ωB97M-V//r²SCAN+rVV10 with a CCSD(T) cluster correction gives the reaction O-SbCl2* + H2S → O-SbCl(SH)* + HCl (co-reactant's ligand exchange; following O-H* + SbCl3 → O-SbCl2* + HCl; the grafted Sb is bonded to one O of the surface) on hydroxylated α-cristobalite SiO₂(101) with 4.9 single silanols per nm² (surface cell area 1.63 nm²) (remark: r2SCAN+rVV10 missed its lab check on barriers; a higher saddle may lie on the way) an activation barrier (from the adsorbed state) of 0.94 eV, a transition-state energy (relative to the separated reactants) of 0.50 eV, a reverse barrier (from the adsorbed products) of 0.29 eV and an overall barrier (largest rise from any state to a later one, desorption included) of 0.94 eV.